When gaseous CaBr2⁺ (doublet, cation of: calcium dibromide) is calculated with ωB97X-D3(BJ), the Ca–Br distance (center to ligand) is 2.618 Å and the Br-Ca-Br bond angle is 67 deg.